First-principles data

Calculations on Cd2Hg2STe3 (P3m1) (+0.5% biaxial strain in the (0001) plane) with DFT (r2SCAN) yield an E_strain of 0.372 meV per atom and a mean biaxial stress (tension positive) of 0.360 GPa.
With MS-B86bl, we obtain for intermetallic Ti₂PtAl₃ (P6₃/mmc) (+2% biaxial strain in the (0001) plane) (remark: doubtful) an E_strain of 9.164 meV per atom and a mean biaxial stress (tension positive) of 4.665 GPa.
Calculations on GaInSSe (R3m) (+1.6% biaxial strain in the (0001) plane) with r2SCAN+D3(BJ) yield an E_strain of 4.262 meV per atom and a mean biaxial stress (tension positive) of 1.641 GPa.
Calculations on tetragonal rutile SnO₂ (+2.25% shear strain between [110] and [001]) with DFT (r2SCAN) yield an E_strain of 1.913 meV per atom and a shearing stress (τ) of 2.250 GPa.
With MACE-MPA-0 (machine-learned potential), we obtain for intermetallic Ti₇CoCu₈ (Pmm2) (-1.5% uniaxial strain along [001]) an E_strain of 1.032 meV per atom and an axial stress under uniaxial loading (tensile positive) of -1.631 GPa.
Calculations on Na₃Sc₃Ga₂N₆ (sodium scandium gallium nitride) (P-6) (+1.6% biaxial strain in the (0001) plane) with DFT (r2SCAN) yield an E_strain of 3.179 meV per atom and a mean biaxial stress (tension positive) of 2.360 GPa.
Calculations on intermetallic Rh₃Co₄Ni (Pm) (+4.5% shear strain between [100] and [010]) with SevenNet-l3i5 (machine-learned potential) yield an E_strain of 6.093 meV per atom and a shearing stress (τ) of 3.509 GPa.
With SevenNet-l3i5 (machine-learned potential), we obtain for Ge₆TeSe₃S₂ (P1) (-3% biaxial strain in the (001) plane, other dimensions held) an E_strain of 12.04 meV per atom and a mean biaxial stress (tension positive) of -2.797 GPa.